Calculated properties

Q: What does LAK on r2SCAN geometries give for a Ga atom (bonded to 4 O; 3.34 Å from the defect) at interstitial H (charge -1; as H on metal; nearest metals Zn at 1.6 Å, In at 1.8 Å, Zn at 3.0 Å, Ga at 3.2 Å and In at 3.3 Å) in InGaZnO$_{4}$ quenched into the amorphous state at 270 K ps⁻¹ (remark: such values missed their lab check; a learned potential made the glass; usually not the lowest form at this charge; includes a lasting rearrangement of the glass)?
A: The NQCC C_Q for Ga-71 is 26.4 MHz.